First-principles data

formula, space group, case, functional, remark, isotropic hyperfine constant a_iso of bismuth-209 [MHz], b for ²⁰⁹Bi (A∥ = a + 2b) [MHz]
hexagonal La2O3, P-3m1, "Bi on La's site, charge +1, spin 1/2, about C3v symmetry, nucleus: Bi with 4 O at 2.13 to 2.14 Å, part of the defect, 2.13 Å from the atom with the most spin", HSE, this charge is never the stable one; the isotropic part lacks core polarization, 16694, 161